DFT results

## a-Ga-Zn-O (cation ratio Ga:Zn = 5:1), O atom (bonded to 3 Ga; 2.16 Å from the defect) at an O vacancy holding one H (charge +1; as H on metal; the missing O was bonded to 3 Ga; nearest metals Ga at 1.8 Å, Ga at 1.8 Å, Ga at 2.0 Å, Zn at 2.9 Å and Ga at 3.0 Å)
HSE06 on r2SCAN geometries results
remark: such values missed their lab check; a learned potential made the glass
¹⁷O quadrupolar coupling constant C_Q: 5.18 MHz

## amorphous multicomponent oxide with In, Ga and Zn cations in a mole ratio of 2:1:1, O atom (bonded to 4 In; 3.41 Å from the defect) at an O vacancy holding one H (charge -1; as H on metal; the missing O was bonded to 1 In, 2 Ga and 1 Zn; nearest metals Ga at 1.6 Å, Ga at 1.6 Å, Zn at 2.1 Å, In at 2.1 Å and In at 3.7 Å)
r²SCAN results
remark: such values missed their lab check; a learned potential made the glass; it may ionize in a larger cell; metals trap two of the electrons, and in HSE06 such forms are almost never as stable as charge +1; the sign means little, as η is near 1
¹⁷O quadrupolar coupling constant C_Q: 2.98 MHz
EFG asymmetry parameter η: 0.98

## amorphous In-Ga-Zn oxide (In:Ga:Zn = 3:1:2), O atom (bonded to 1 In and 2 Ga; 3.41 Å from the defect) at interstitial H (charge -1; as H on metal; nearest metals Zn at 1.6 Å, Zn at 1.8 Å, Zn at 3.0 Å, Zn at 3.6 Å and Ga at 3.7 Å)
HSE06 on r2SCAN geometries results
remark: such values missed their lab check; a learned potential made the glass; usually not the lowest form at this charge; includes a lasting rearrangement of the glass
¹⁷O quadrupolar coupling constant C_Q: 5.33 MHz

## a-In-Zn-O (cation ratio In:Zn = 1:1), O atom (bonded to 2 In and 2 Zn; 3.50 Å from the defect) at interstitial H (charge -1; as a hydroxyl; nearest metals In at 2.2 Å, Zn at 2.3 Å, Zn at 2.3 Å, Zn at 2.5 Å and Zn at 2.8 Å)
HSE06 on r2SCAN geometries results
remark: such values missed their lab check; a learned potential made the glass; it may ionize in a larger cell; metals trap two of the electrons, and in HSE06 such forms are almost never as stable as charge +1
¹⁷O quadrupolar coupling constant C_Q: -3.28 MHz

## a-In-Ga-O (cation ratio In:Ga = 3:1), O atom (bonded to 4 In; to 3 In and 1 Ga without the defect; 3.62 Å from the defect) at an O vacancy holding one H (charge +1; as H on metal; the missing O was bonded to 3 In; nearest metals In at 2.2 Å, In at 2.5 Å, In at 2.6 Å, In at 2.8 Å and Ga at 3.0 Å)
LAK on r2SCAN geometries results
remark: such values missed their lab check; a learned potential made the glass
¹⁷O quadrupolar coupling constant C_Q: -2.09 MHz

## a-In-Zn-O (cation ratio In:Zn = 2:1), O atom (bonded to 1 In and 2 Zn; to 2 In and 2 Zn without the defect; 2.11 Å from the defect) at an O vacancy holding two H (charge 0; as two H on metals; the missing O was bonded to 1 In and 2 Zn; nearest metals Zn at 2.0 Å, In at 2.1 Å, Zn at 2.3 Å, In at 3.4 Å and In at 3.4 Å)
r²SCAN results
remark: such values missed their lab check; a learned potential made the glass
¹⁷O quadrupolar coupling constant C_Q: 4.54 MHz
EFG asymmetry parameter η: 0.40

## a-Ga-Zn-O (cation ratio Ga:Zn = 2:1), O atom (bonded to 2 Ga and 1 Zn at 1.80 to 1.98 Å), defect-free, quenched sample 6
r2SCAN with semicore states results
remark: such values missed their lab check; a learned potential made the glass
¹⁷O quadrupolar coupling constant C_Q: 5.24 MHz

## Ga2O3 in the amorphous state, O atom (bonded to 3 Ga; 3.02 Å from the defect) at interstitial H (charge -1; as H on metal; nearest metals Ga at 1.6 Å, Ga at 1.8 Å, Ga at 3.3 Å, Ga at 3.3 Å and Ga at 3.4 Å)
HSE06 on r2SCAN geometries results
remark: such values missed their lab check; a learned potential made the glass; usually not the lowest form at this charge
¹⁷O quadrupolar coupling constant C_Q: 5.77 MHz

## amorphous In-Ga-Zn oxide (In:Ga:Zn = 3:2:1), O atom (bonded to 2 In and 1 Ga; 3.69 Å from the defect) at an O vacancy with one H 2.4 Å away (charge -1; as H on metal; the missing O was bonded to 1 In, 1 Ga and 2 Zn; the metals nearest to the vacant site are In at 1.7 Å, In at 1.9 Å, Ga at 2.5 Å, In at 2.5 Å and In at 3.4 Å)
HSE06 on r2SCAN geometries results
remark: such values missed their lab check; a learned potential made the glass; it may ionize in a larger cell; metals trap two of the electrons, and in HSE06 such forms are almost never as stable as charge +1
¹⁷O quadrupolar coupling constant C_Q: 3.59 MHz

## amorphous multicomponent oxide with In, Ga and Zn cations in a mole ratio of 10:1:1, O atom (bonded to 3 In and 1 Ga; 2.98 Å from the defect) at interstitial H (charge +1; as a hydroxyl; nearest metals In at 2.4 Å, In at 2.6 Å, In at 2.7 Å, In at 2.8 Å and In at 3.1 Å)
HSE06 on r2SCAN geometries results
remark: such values missed their lab check; a learned potential made the glass
¹⁷O quadrupolar coupling constant C_Q: -2.81 MHz

## amorphous multicomponent oxide with In, Ga and Zn cations in a mole ratio of 1:1:2, O atom (bonded to 1 Ga and 2 Zn; 3.01 Å from the defect) at an O vacancy holding one H (charge -1; as H on metal; the missing O was bonded to 1 In, 1 Ga and 1 Zn; nearest metals Ga at 1.7 Å, In at 2.2 Å, Zn at 2.4 Å, Zn at 3.1 Å and Zn at 3.2 Å)
r²SCAN results
remark: such values missed their lab check; a learned potential made the glass; it may ionize in a larger cell; metals trap two of the electrons, and in HSE06 such forms are almost never as stable as charge +1
¹⁷O quadrupolar coupling constant C_Q: 4.81 MHz
EFG asymmetry parameter η: 0.57

## In2O3 in the amorphous state, O atom (bonded to 4 In; 3.06 Å from the defect) at interstitial H (charge +1; as a hydroxyl; nearest metals In at 2.6 Å, In at 2.7 Å, In at 2.7 Å, In at 2.9 Å and In at 2.9 Å)
LAK on r2SCAN geometries results
remark: such values missed their lab check; a learned potential made the glass
¹⁷O quadrupolar coupling constant C_Q: -2.67 MHz

## amorphous multicomponent oxide with In, Ga and Zn cations in a mole ratio of 1:3:6, O atom (bonded to 1 Ga and 2 Zn; 3.12 Å from the defect) (the higher in coupling of 2 such) at interstitial H (charge -1; as H on metal; nearest metals Zn at 1.7 Å, Zn at 1.7 Å, Zn at 3.1 Å, Zn at 3.1 Å and Zn at 3.3 Å)
r²SCAN results
remark: such values missed their lab check; a learned potential made the glass; usually not the lowest form at this charge
¹⁷O quadrupolar coupling constant C_Q: 4.97 MHz
EFG asymmetry parameter η: 0.31

## amorphous multicomponent oxide with In, Ga and Zn cations in a mole ratio of 1:3:2, O atom (bonded to 1 In and 2 Ga; 2.84 Å from the defect) at interstitial H (charge -1; as H on metal; nearest metals Ga at 1.8 Å, In at 1.9 Å, Ga at 3.1 Å, Ga at 3.3 Å and Ga at 3.3 Å)
HSE06 on r2SCAN geometries results
remark: such values missed their lab check; a learned potential made the glass; usually not the lowest form at this charge; includes a lasting rearrangement of the glass
¹⁷O quadrupolar coupling constant C_Q: 4.14 MHz

## amorphous In-Zn oxide (In:Zn = 1:2), O atom (bonded to 2 In and 2 Zn; 3.43 Å from the defect) at an O vacancy holding two H (charge 0; as two H on metals; the missing O was bonded to 2 In and 1 Zn; nearest metals Zn at 1.8 Å, In at 1.9 Å, In at 2.4 Å, In at 3.1 Å and Zn at 3.6 Å)
r²SCAN results
remark: such values missed their lab check; a learned potential made the glass
¹⁷O quadrupolar coupling constant C_Q: 1.60 MHz
EFG asymmetry parameter η: 0.63

## amorphous multicomponent oxide with In, Ga and Zn cations in a mole ratio of 1:2:1, O atom (bonded to 1 In, 1 Ga and 2 Zn; 3.32 Å from the defect) at interstitial H (charge +1; as a hydroxyl; nearest metals In at 2.6 Å, Zn at 2.7 Å, In at 2.8 Å, Zn at 2.9 Å and In at 3.0 Å)
HSE06 on r2SCAN geometries results
remark: such values missed their lab check; a learned potential made the glass; the sign means little, as η is near 1
¹⁷O quadrupolar coupling constant C_Q: 3.38 MHz

## amorphous multicomponent oxide with In, Ga and Zn cations in a mole ratio of 3:1:1, O atom (bonded to 3 In and 1 Ga at 2.01 to 2.19 Å), defect-free, quenched sample 5
r2SCAN with semicore states results
remark: such values missed their lab check; a learned potential made the glass
¹⁷O quadrupolar coupling constant C_Q: -1.17 MHz

## a-Ga-Zn-O (cation ratio Ga:Zn = 1:2), O atom (bonded to 1 Ga and 2 Zn; 3.48 Å from the defect) at an O vacancy (charge 0; the missing O was bonded to 1 Ga and 2 Zn; nearest metals Ga at 1.5 Å, Zn at 1.5 Å, Zn at 1.9 Å, Ga at 3.0 Å and Zn at 3.3 Å)
LAK on r2SCAN geometries results
remark: such values missed their lab check; a learned potential made the glass; the sign means little, as η is near 1
¹⁷O quadrupolar coupling constant C_Q: 4.22 MHz

## amorphous multicomponent oxide with In, Ga and Zn cations in a mole ratio of 5:1:3, O atom (bonded to 2 In and 2 Zn at 1.90 to 2.15 Å), defect-free, quenched sample 6
LAK on r2SCAN geometries results
remark: such values missed their lab check; a learned potential made the glass
¹⁷O quadrupolar coupling constant C_Q: -1.84 MHz

## amorphous In-Ga-Zn oxide (In:Ga:Zn = 5:1:6), O atom (neighbours Zn at 1.94 Å (which has 3 O), Zn at 1.98 Å (4 O), Zn at 1.98 Å (4 O), In at 2.16 Å (5 O); 3.17 Å from the defect) at an O vacancy (charge +2; the missing O was bonded to 1 In and 2 Zn; nearest metals In at 2.2 Å, Zn at 2.7 Å, Zn at 2.8 Å, Zn at 2.8 Å and Zn at 3.0 Å)
r²SCAN results
remark: such values missed their lab check; a learned potential made the glass; includes a lasting rearrangement of the glass; the sign means little, as η is near 1
¹⁷O quadrupolar coupling constant C_Q: -2.39 MHz
EFG asymmetry parameter η: 0.96

## a-Ga-Zn-O (cation ratio Ga:Zn = 1:1), O atom (bonded to 1 Ga and 2 Zn at 1.85 to 2.02 Å), defect-free, quenched sample 5
LAK on r2SCAN geometries results
remark: such values missed their lab check; a learned potential made the glass
¹⁷O quadrupolar coupling constant C_Q: 2.63 MHz

## InGaZnO4 in the amorphous state, O atom (bonded to 2 In, 1 Ga and 1 Zn; 2.59 Å from the defect) at an O vacancy (charge +2; the missing O was bonded to 2 Ga and 1 Zn; nearest metals Zn at 2.1 Å, Ga at 2.4 Å, Zn at 2.9 Å, Ga at 2.9 Å and In at 3.1 Å)
HSE06 on r2SCAN geometries results
remark: such values missed their lab check; a learned potential made the glass
¹⁷O quadrupolar coupling constant C_Q: -2.34 MHz

## a-In-Ga-O (cation ratio In:Ga = 1:2), O atom (bonded to 2 In and 1 Ga; 2.77 Å from the defect) at an O vacancy (charge 0; the missing O was bonded to 2 In and 1 Ga; nearest metals Ga at 1.6 Å, In at 1.7 Å, In at 2.7 Å, In at 2.9 Å and Ga at 3.4 Å)
HSE06 on r2SCAN geometries results
remark: such values missed their lab check; a learned potential made the glass; the sign means little, as η is near 1
¹⁷O quadrupolar coupling constant C_Q: 5.61 MHz

## amorphous In-Zn oxide (In:Zn = 1:5), O atom (bonded to 1 In and 3 Zn; 2.91 Å from the defect) at an O vacancy with one H 2.7 Å away (charge -1; as H on metal; the missing O was bonded to 4 Zn; the metals nearest to the vacant site are Zn at 1.6 Å, Zn at 1.7 Å, Zn at 1.7 Å, Zn at 2.8 Å and Zn at 3.1 Å)
HSE06 on r2SCAN geometries results
remark: such values missed their lab check; a learned potential made the glass; metals trap two of the electrons, and in HSE06 such forms are almost never as stable as charge +1
¹⁷O quadrupolar coupling constant C_Q: 5.53 MHz